Calculated properties

Pt2SiS6 (space group P-31m, #162) / HSE06+D3 / formation enthalpy -0.57 eV atom⁻¹